Nb₂VRh [P4/mmm, #123] ((001)-plane biaxial strain: +1.5%) was studied in PBEsol+DMFT, where its calculated energy gap equals 0.00 eV.
Within BLYP+D3(BJ), Na₂CsNbO₄ [I4̄2m, #121] is found to have a calculated energy gap of 4.12 eV.
cubic strontium titanate was studied in HSEsol, where its calculated energy gap equals 3.36 eV. Measurements on it find a band gap of 3.3 eV (perovskite).
Y2OSeF2 [R-3m] was studied in hybrid DFT (HSE06), where its calculated energy gap equals 3.68 eV.
Within MS1, AgCd₂AlSe₄ [I4̄, #82] (at 2 GPa) is found to have a calculated energy gap of 1.18 eV.
Within DFT (LDA), TiNbMoAl [P4mm, #99] (applied [001]–[110] shear of +3.6%) is found to have a calculated energy gap of 0.00 eV.
MgAg₅ [P6̄2m, #189] was studied in r2SCAN+D3(BJ), where its calculated energy gap equals 0.00 eV.
VCdI₄ [C2/m, #12] was studied in DFT (LDA), where its calculated energy gap equals 0.16 eV.
LaYO₂ [R3̄m, #166] (at 1.5 GPa) was studied in hybrid DFT (HSE06), where its calculated energy gap equals 0.00 eV.
Mg₂Sc₂Pd [I4/mmm, #139] was studied in WC, where its calculated energy gap equals 0.00 eV.
Within HSE12s, PrHI₂ [P6₃/mmc, #194] (remark: doubtful) is found to have a calculated energy gap of 2.96 eV.
Within DFT (r2SCAN), Sr2N2H [C2/c] is found to have a calculated energy gap of 0.00 eV.
KLiCdS2 [I-4m2] was studied in TASK, where its calculated energy gap equals 3.73 eV.
Within hybrid DFT (HSE06), chalcopyrite-type CuPN₂ (+2.25% [110] uniaxial strain) is found to have a calculated energy gap of 3.30 eV.
ordered Al₀.₅In₀.₅GaNAs [Pm, #6] ((001)-plane biaxial strain: +3%) was studied in hybrid DFT (HSE06), where its calculated energy gap equals 0.54 eV.
CdScAlSe₃Te [P1, #1] was studied in DFT (PBEsol), where its calculated energy gap equals 1.43 eV.
Within hybrid DFT (HSE06), HfTiNbPd [Cmm2, #35] is found to have a calculated energy gap of 0.00 eV.
Within r2SCANh+SOC, CsAg₂YCl₆ [R3̄, #148] is found to have a calculated energy gap of 4.54 eV.
ZrRu₂Ge [Fm3̄m, #225] (at the lattice parameters of TiRu₂Ge) was studied in DFT (PBEsol) (remark: doubtful: the gap is so narrow that the bands may be crossed or inverted), where its calculated energy gap equals 0.08 eV.
Within DFT (PBEsol), FrCs4HBr4 [I4/m] (+1.5% uniaxial strain along [100]) is found to have a calculated energy gap of 2.85 eV.
Within DFT (PBEsol), ordered Al₀.₆Ga₀.₂In₀.₂N [Imm2, #44] (at the lattice parameters of Sc₃GaInN₅) is found to have a calculated energy gap of 1.01 eV.
Li₂TaBiO₆ [R3, #146] ((0001)-plane biaxial strain: +1%) was studied in DFT (PBEsol), where its calculated energy gap equals 1.61 eV.
Hf₂Si (dihafnium silicide) [I4/mcm, #140] (+1% [110] uniaxial strain) was studied in hybrid DFT (HSE06), where its calculated energy gap equals 0.00 eV.
RbBrF₂ [P6₃/mmc, #194] was studied in BEEF-vdW, where its calculated energy gap equals 2.69 eV.